| crystal | space group | method | result |
|---|---|---|---|
| Mg2ZrN2 | P-3m1 | HISS | theoretical band gap 0.00 eV |
| AlAsO4 | P2/c | r2SCAN+D3(BJ)-ATM | mean electron effective mass 0.38 electron masses |
| HfNiZn2 | F-43m | DFT (PBEsol) | elastic constant C44 71.49 GPa; Poisson's ratio (Hill average) 0.367; longitudinal speed of sound in a polycrystal 4.323 km/s; transverse speed of sound in a polycrystal 1.979 km/s; elastic Debye temperature 274.4 K |
| ScIn2YN4 | R3m | rev-vdW-DF2 | theoretical band gap 1.10 eV |